Calculated properties

| compound | space group | system | functional | remark | result |
|---|---|---|---|---|---|
| aluminum monoxycarbide (Al₂CO) | No. 26 | - | SCAN | - | energy of formation -1.46 eV per atom |
| La2Yb2Te5 | Pmc21 | - | r2SCAN+rVV10 | the magnetic order is undecided | largest atomic moment 0.12 μB; magnetisation 0.00 T; size of the spin polarisation at Fermi level 46 %; lead of parallel spins over the best other order 2 meV per magnetic atom |
| CdAu₂GeTe₄ | No. 82 | start: HSE06 | G₀W₀@HSE06 with spin-orbit coupling | - | margin of the class by G0W0 0.03 eV; inversion energy by G0W0 (negative if inverted) -0.37 eV |
| (110)-oriented Co₇Zn surface | No. 225 | - | r2SCAN | - | work function 4.50 eV |
| K2Sr2RuNb3O12 | Cmmm | double counting: following, bands: r2scan, kelvin: 600 | r2SCAN+DMFT at 600 K | - | magnetic ions' share of the states at the poorer edge of the gap by DMFT, taken as 0 if there is no gap or a wide band sets it 0.00 % |
| Sn₂GeAs₄ | No. 113 | - | r2SCAN+rVV10 | - | density 5.72 g/cm³; energy above competing phases 103 meV/atom; cohesive energy 3.30 eV/atom; states at Fermi level 0.20 per eV per atom |
| Y₂BiO₅ | No. 14 | - | r2SCAN+rVV10 | - | volume 14.4 Å³ per atom |
| (0001)-oriented 1T-cobalt disulfide surface | - | treated as non-magnetic | r2SCAN+rVV10 | - | work function 6.41 eV |